DFT results

We ran PBEsol on the band of the antisymmetric C-H stretch of CH3 bonded to N (the higher in wavenumber of 2 such; 3 modes per cell) at the reacting site after the step N-H* + Hf(NMe2)4 → N-Hf(NMe2)3* + HNMe2 on (0001) surface of β-Si3N4 bearing 6.0 NH2 and 6.0 NH per square nanometer (1.5 nm² supercell) (remark: not checked against measurements; the product may have lower forms) and found that its infrared intensity I_⊥ (per cell, field perpendicular to the surface plane) is 4.9 km/mol.

When the band of the bend of H bonded to two Si (mixed with the bend of SiH bonded to two Ge; the higher in wavenumber of 2 such; one mode per cell) at the reacting site after the step Cl* + H* → HCl(g) (with both atoms from the first of two neighbouring top atoms that aren't dimerised (SiH-Cl and SiH-H); each site atom also has an outer H) on otherwise H-covered Ge(001)-2×1, with its top layer of Si (2.6 nm² supercell) is calculated with r²SCAN+rVV10 (remark: not checked against measurements; this method's intensities are noisy on Si and Ge, and weak ones by twofold or more; the product may have lower forms), the infrared intensity I_⊥ (per cell, field perpendicular to the surface plane) is 1.6 km/mol.

When the band of the bend of OH bonded to three Al (the higher in wavenumber of 2 such; 7 modes per cell) on chlorinated α-Al2O3(0001), with 5.1 terminal Cl and 5.1 bridging OH per nm² (1.4 nm² supercell) is calculated with r²SCAN+rVV10 (remark: not checked against measurements), the infrared intensity I_⊥ (per cell, field perpendicular to the surface plane) is 140 km/mol.

When the band of the symmetric Ge-H stretch of GeH3 bonded to Ge (2 modes per cell) at the reacting site after the step Ge2H6(g) → GeH3* + GeH3* (at the two atoms of one dimer (bare Ge and bare Ge)) on Si(001)-(2×1):H surface (termination intact outside the sites involved) (2.4 nm² supercell) is calculated with PBEsol (remark: not checked against measurements; the product may have lower forms), the infrared intensity I_⊥ (per cell, field perpendicular to the surface plane) is 50 km/mol.

When the band of the rock of CH3 bonded to Si (mixed with the rock of NH2 bonded to Al; the 2nd highest in wavenumber of 3 such; 2 modes per cell) at the reacting site after the step N-H* + SiMe3(NMe2) → N-SiMe3* + HNMe2 on AlN(10-10), with one NH2 on each top Al and one H on each top N (0.9 nm² cell) is calculated with rev-vdW-DF2 (remark: not checked against measurements; the product may have lower forms), the infrared intensity I_⊥ (per cell, field perpendicular to the surface plane) is 3.9 km/mol.

We ran r²SCAN+rVV10 on the band of the O-H stretch of hydrogen-bonded OH bonded to Si (the higher in wavenumber of 2 such; one mode per cell) at the reacting site before the step O-H* + Hf(NEtMe)4 → O-Hf(NEtMe)3* + HNEtMe on amorphous SiO2 with 4.1 OH per nm² (1.5 nm² cell) (remark: not checked against measurements; one small patch, and a learned potential made the glass) and found that its infrared intensity I_⊥ (per cell, field perpendicular to the surface plane) is 12 km/mol.

We ran r²SCAN+rVV10 on the band of the Si-H stretch of SiH3 bonded to C (the higher in wavenumber of 2 such; one mode per cell) at the reacting site after the step SiH4(g) → SiH3* + H* (at two bonded surface atoms (bare Si and bare C)) on 4H-SiC(11-20) covered with hydrogen except at the reacting site (1.1 nm² supercell) (remark: not checked against measurements; the product may have lower forms) and found that its infrared intensity I_⊥ (per cell, field perpendicular to the surface plane) is 15 km/mol.

When the band of the O-H stretch of OH bonded to two Hf (one mode per cell) at the reacting site after the step OH* + EtSH → SEt* + H2O on OH-covered monoclinic HfO2(-111) (2.3 terminal OH nm⁻², 2.3 bridging OH nm⁻²) (1.3 nm² supercell) is calculated with PBEsol (remark: not checked against measurements; the product may have lower forms), the infrared intensity I_⊥ (per cell, field perpendicular to the surface plane) is 9.4 km/mol.